DFT results

elementary step SiCl* → Cl* + Si* on the (110) surface of CoSi$_2$ terminated by both Co and Si by RPBE//rev-vdW-DF2 (remark: not checked against measurements) => reaction energy at infinite separation of the adsorbed species 0.60 eV
the reaction Ni(CH3N(CH3)CH2CHN(CH3)CH3)* → Ni* + CH3N(CH3)CH2CHN(CH3)CH3* on Ni(111) by rev-vdW-DF2 (remark: this method puts whole depositions too far uphill) => reaction energy at infinite separation of the adsorbed species 0.27 eV
the reaction CCCHC(CF)O* → CCCHC(C)O* + F* on Al/Cu-terminated θ-CuAl2(101) by r2SCAN+rVV10//rev-vdW-DF2 (remark: not checked against measurements) => reaction energy at infinite separation of the adsorbed species -2.04 eV
loss of one H atom from adsorbed CH$_3$CHI to the Cu(111) surface, leaving CH$_2$CHI* and H* by r2SCAN+rVV10//rev-vdW-DF2 (remark: not checked against measurements) => reaction energy at infinite separation of the adsorbed species 0.70 eV
the reaction ZrCpCl3* + H* → ZrCpCl2* + HCl* on Al-terminated D023-ZrAl3(110) by RPBE//rev-vdW-DF2 (remark: this method puts whole depositions too far uphill) => reaction energy at infinite separation of the adsorbed species 1.01 eV
bare (-111) surface of monoclinic HfO$_2$, etch step *HfBr + HBr(g) → *HfBr-Br + H (on 1 O), where Br is shared with Hf (HBr splitting its H-Br bond; once the site has reacted with 1 HBr), A = 1.31 nm² per surface cell by r2SCAN+rVV10 (remark: not checked against measurements; other bonds change too; the product isn't quite the equation's) => reaction energy from the separated reactants to the product -1.03 eV
hydroxylated m-ZrO$_2$(-111) surface with 2.3 nm⁻² terminal OH, 2.3 nm⁻² bridging OH and 2.3 nm⁻² H$_2$O, reaction O-H* + TiCl4 → O-TiCl3* + HCl (first ligand exchange), lateral cell size 1.33 nm² by HSE06-D3(BJ)//r2SCAN+rVV10 (remark: not checked against measurements; other bonds change too) => energy of reaction ΔE$_r$ (reactants and products both separated) -1.60 eV, reaction energy from isolated reactants to adsorbed products (before desorption) -2.11 eV, desorption energy E$_{des}$ of the gaseous product 0.51 eV
Si(100)-(2×1), with one H on each dimer atom, etch step (*Si)2SiI2 + I(g) → (*Si)SiI3 + *Si• (I• breaking the Si-Si back bond; once the site has reacted with 1 HI), 1.18 nm² cell by RPBE//r2SCAN+rVV10 (remark: not checked against measurements; its electronic state is in doubt; without the halogen atom's spin-orbit coupling) => reaction energy from the separated reactants to the product -0.38 eV
β-Si$_3$N$_4$(0001) (NH$_2$: 6.0/nm², NH: 6.0/nm²), reaction N-SiH(NMe2)2* + NH2 → N-SiH(NMe2)(NMeCH2)* + NH3 (hydrogen abstraction by a radical; following N-H* + SiH(NMe2)3 → N-SiH(NMe2)2* + HNMe2; the grafted Si is bonded to one NH of the surface), lateral cell size 1.50 nm² by HSE06-D3(BJ)//r2SCAN+rVV10 (remark: not checked against measurements) => energy of reaction ΔE$_r$ (reactants and products both separated) -0.76 eV, reaction energy from isolated reactants to adsorbed products (before desorption) -0.95 eV, desorption energy E$_{des}$ of the gaseous product 0.19 eV
splitting of surface-bound SiCl$_3$I into surface-bound SiCl$_3$ and one iodine adatom on the silicon/titanium-terminated (131) face of C54 TiSi$_2$ (a-axis shortest, c-axis longest) by optB88-vdW//rev-vdW-DF2 (remark: not checked against measurements; an adsorbate has partly split) => reaction energy at infinite separation of the adsorbed species -1.23 eV
the reaction SiHF* → SiF* + H* on Ir(100) by optB88-vdW//rev-vdW-DF2 (remark: not checked against measurements) => reaction energy at infinite separation of the adsorbed species -1.49 eV
Y$_2$O$_3$ with an amorphous structure, reaction Y-O + NH3 → Y-NH2 + H-O of one molecule with one Y-O bond, mean value for 3 representative bonds by r2SCAN+rVV10 (remark: this method missed its lab check on reaction energies; a learned potential made the glass; the search is unsure in glasses with a metal; many such bonds gave no path; at some sites the attacked bond doesn't fully break; includes a settling of the glass itself; at some sites it includes a lasting rearrangement of the glass) => energy of reaction from the separated gas molecule and glass, negative when energetically favored 0.83 eV
the reaction MoOBr* → MoBr* + O* on Mo/N-terminated β-Mo2N(001) by optB88-vdW//rev-vdW-DF2 (remark: this method puts whole depositions too far uphill) => reaction energy at infinite separation of the adsorbed species 1.24 eV
TeO$_2$ with an amorphous structure, reaction Te-O + HF → Te-F + H-O of one molecule with one Te-O bond, mean value for 3 representative bonds by PBE0-D3(BJ) on r2SCAN+rVV10 geometries (remark: the same calculation in r2SCAN+rVV10 missed its lab check on reaction energies; a learned potential made the glass; many such bonds gave no path; at some sites the attacked bond doesn't fully break) => energy of reaction from the separated gas molecule and glass, negative when energetically favored 0.05 eV
reaction Co(tmeda)Cl2* → Co(CH3N(CH3)CH2CHN(CH3)CH3)Cl2* + H* on Co(0001), tmeda: tetramethylethylenediamine by RPBE//rev-vdW-DF2 (remark: this method puts whole depositions too far uphill; a bond is so stretched that an adsorbate may be little more than its pieces) => reaction energy at infinite separation of the adsorbed species 1.41 eV
GaP(110), otherwise clean, reaction PH2* + H* → PH* + H2(g) (elimination from an adsorbed fragment; the group's H leaves with the other site's H, and its P atom bonds to that site) at two bonded surface atoms (Ga-PH2 and P-H), lateral cell size 1.25 nm² by rev-vdW-DF2//r2SCAN+rVV10 (remark: not checked against measurements; the surface rearranged as it relaxed) => E(separated products) − E(initial state) 1.00 eV, reaction energy to the adsorbed products, before desorption 0.97 eV, desorption energy E$_{des}$ of the gaseous product 0.04 eV
elementary step SiH$_2$I$_2$* → SiHI$_2$* + H* on the I-precovered (6.3 per nm²) Si-terminated PtSi(011) surface, axes b < a < c, lateral cell area: 1.58 nm² by optB88-vdW//rev-vdW-DF2 (remark: not checked against measurements; the surface itself rearranges) => reaction energy at infinite separation of the adsorbed species 0.88 eV
the reaction Hf(CH3O)(MeCp)2(CH3)(NH3)* → Hf(CH3O)(MeCp)2(CH3)(NH2)* + H* on Hf/N-terminated HfN(100) by optB88-vdW//rev-vdW-DF2 (remark: this method puts whole depositions too far uphill) => reaction energy at infinite separation of the adsorbed species -0.33 eV
reaction Ir(CO)* → Ir* + CO* on Si-terminated IrSi(011) (axes b < a < c) precovered with 15.3 Si per nm², lateral cell area: 1.57 nm² by rev-vdW-DF2 (remark: this method puts whole depositions too far uphill; the surface itself rearranges; the layer rearranges into a lower form than its reference; an adsorbed state may be short-lived; the layer is metastable) => reaction energy at infinite separation of the adsorbed species 0.23 eV
HI* → H* + I* on Si-terminated tetragonal MoSi$_2$(112) with 14.5 preadsorbed O atoms per nm², lateral cell area: 1.24 nm² by RPBE//rev-vdW-DF2 (remark: not checked against measurements; the surface itself rearranges; an adsorbed state may be short-lived; the layer rearranges into a lower form than its reference; the layer has a lower arrangement that the search missed; may include a further rebuilding of the surface) => reaction energy at infinite separation of the adsorbed species -2.53 eV
the reaction CH3CH2O* → CH3CHO* + H* on Pt(111) by rev-vdW-DF2 (remark: not checked against measurements) => reaction energy at infinite separation of the adsorbed species -0.40 eV
F-covered SiO$_2$(0001) (α-quartz, 9.7 F/nm²), etch step (*O)SiF3 + CHF3(g) → *OCHF2 + SiF4(g) (CHF3 breaking the last Si-O back bond; once the site has reacted with 1 HF), 1.44 nm² slab model by rev-vdW-DF2//r2SCAN+rVV10 (remark: not checked against measurements) => energy of reaction for infinitely separated reactants and products 0.00 eV
La$_2$Hf$_2$O$_7$ with an amorphous structure, reaction La-O + NH3 → La-NH2 + H-O of one molecule with one La-O bond, one 2.41 Å La–O bond picked for a low transition state and a low product, attacked La bonded to 6 O, leaving O bonded to 1 Hf and 2 La at 86° and 117° to the bond by r2SCAN on r2SCAN+rVV10 geometries (remark: the same calculation in r2SCAN+rVV10 missed its lab check on reaction energies; a learned potential made the glass; other bonds change too; the search is unsure in glasses with a metal; the energy may include a settling of the glass) => energy of reaction from the separated gas molecule and glass, negative when energetically favored 0.13 eV
cyclo[C(CH$_3$)(SiI)CHCHCHCH]* → (MeCp)* + SiI* on the Si-terminated HfSi(210) surface (axes b < c < a) by RPBE//rev-vdW-DF2 (remark: not checked against measurements) => reaction energy at infinite separation of the adsorbed species -0.35 eV
organosilicate glass (SiCOH) with CH3/Si = 1/3 (Si$_{30}$C$_{10}$O$_{55}$H$_{30}$ model), reaction Si-O + H2S → Si-SH + H-O of one molecule with one Si-O bond, single reaction site picked for a low TS: breaking bond 1.62 Å, first shell of attacked Si 4 O, first shell of leaving O 2 Si, angle at leaving atom 122° by r2SCAN on r2SCAN+rVV10 geometries (remark: the same calculation in r2SCAN+rVV10 missed its lab check on reaction energies; the glass is a bond-switching model) => energy of reaction from the separated gas molecule and glass, negative when energetically favored 0.75 eV
the reaction NH3* → NH2* + H* on Rh(211) precovered with 5.6 Cl per nm², 1.07 nm² cell by r2SCAN+rVV10//rev-vdW-DF2 (remark: not checked against measurements; the slab's lower magnetic state isn't used) => reaction energy at infinite separation of the adsorbed species 0.56 eV
reaction Si3H8* → SiH3SiH2* + SiH3* on Ru/Si-terminated CsCl-type RuSi(110) precovered with 6.2 CO per nm², lateral cell area: 0.97 nm² by r2SCAN+rVV10//rev-vdW-DF2 (remark: not checked against measurements; it may split as it lands) => reaction energy at infinite separation of the adsorbed species -1.36 eV
hydroxylated anatase TiO$_2$(001) (4.7 terminal OH nm⁻²), reaction O-H* + TiCp(NMe2)3 → O-Ti(NMe2)3* + CpH (first ligand exchange), lateral cell area of 1.28 nm² by r2SCAN+rVV10 (remark: not checked against measurements) => E$_{rxn}$ (separated products vs. separated reactants) -0.64 eV, energy change from the separated reactants to the separated products, at the energetically preferred site found -0.97 eV
the reaction SiHCl3* → SiHCl2* + Cl* on Si-terminated NiSi2(111) precovered with 8.7 Cl per nm², 1.15 nm² cell by rev-vdW-DF2 (remark: not checked against measurements; the surface itself rearranges; the layer rearranges into a higher form than its reference, and a lower one may exist; an adsorbed state may be short-lived) => reaction energy at infinite separation of the adsorbed species 1.87 eV
elementary step SiH$_3$Cl* → SiH$_2$Cl* + H* on the Si termination of NbSi$_2$(10-12) at 6.5 nm⁻² Br precoverage, lateral cell area: 1.53 nm² by optB88-vdW//rev-vdW-DF2 (remark: not checked against measurements; the surface itself rearranges) => reaction energy at infinite separation of the adsorbed species 0.29 eV
Al(acac)(CH$_3$)* = Al(CH$_3$)* + acac* on NiAl(100) (Al-terminated), acac: acetylacetonate by r2SCAN+rVV10//rev-vdW-DF2 (remark: this method puts whole depositions too far uphill) => reaction energy at infinite separation of the adsorbed species 0.24 eV
elementary step RuH(PF$_3$)$_3$* → Ru(PF$_3$)$_3$* + H* at the Al/Ru-terminated (110) surface of RuAl by rev-vdW-DF2 (remark: this method puts whole depositions too far uphill) => reaction energy at infinite separation of the adsorbed species -0.22 eV